Calculated properties

Compound	Symmetry	Case	Functional	Result
Mg2Ag2In	-	(100) film, about 8 Å thick (on the ordered crystal's own axes)	LDA (VWN)	D(E) averaged from about 0.2 eV below to about 0.2 eV above E_F 0.395 states/eV per atom
ordered HfSe1.4Te0.6	P3m1, #156	v_Te⁰ center (site 3 of 3), vs. pure elements, 45 atoms/cell	rVV10	energy of formation 2.57 eV